How well do first-principles methods describe H2SeO3 (P212121)?

Density. In the lab it is 3 g/cm³ (288 K), 3004 kg/m³, or 3.004 g/cm³ (288 K) and 3.01 g/cm³ (single crystal). Calculations give 3.21 g/cm³ with r2SCAN+D4 and 3.27 g/cm³ with r2SCAN+rVV10.

Formation energy. In the lab it is -125.35 kcal/mol, or -0.90595 eV/atom (formation enthalpy, 298 K), -119.69 kcal/mol, or -0.86504 eV/atom (formation enthalpy), -126.5 kcal/mol, or -0.9143 eV/atom (formation enthalpy, 298 K) and -525 kJ/mol, or -0.907 eV/atom (formation enthalpy, orthorhombic). Calculations give -0.908 eV/atom with r2SCAN+D4 and -0.919 eV/atom with r2SCAN+rVV10.